Simulation summary

hexagonal Co₃Pd in P6₃/mmc; PBEsol+SOC; net moment: 1.40 μB/atom
CuO₆RhSr₂, (100) film, about 10 Å thick, with C for the outermost O; HISS (remark: doubtful); net moment: 0.25 μB/atom
Mn₆MoTi₅, (001) film, about 12 Å thick ({110} on the underlying cubic axes); AM05; net moment: 0.27 μB/atom
L12 CrPt3 in Pm-3m, (311) surface, 5.8 Å film; r2SCAN meta-GGA; net moment: 0.82 μB/atom